Calculated properties

Q: What does r2SCAN meta-GGA give for the lanthanum–barium complex (LaHf–BaHf) in m-HfO2?
A: The metastable transition level above valence band (-2/-3) is 1.02 eV.